Calculated properties

formula  space group  theory  random-phase approximation (RPA) formation energy E_f normalized per O atom [eV]
Sr2ScNbO6  P21/c  derived from the RPA on formation and cohesion (on PBEsol's orbitals)  -5.59
double perovskite lanthanum magnesium titanate  -  derived from the RPA on formation and cohesion (on PBEsol's orbitals)  -5.78
Ce1 La2 O5  C2/c, #15  derived from the RPA on formation and cohesion (on PBEsol's orbitals)  -5.66
O4 Sr2 Zr1  Cmce, #64  derived from the RPA on formation and cohesion (on PBEsol's orbitals)  -5.87
Ca1 O6 Y2 Zr1  R3, #146  derived from the RPA on formation and cohesion (on PBEsol's orbitals)  -6.10
cubic perovskite SZO  -  derived from the RPA on formation and cohesion (on PBEsol's orbitals)  -5.80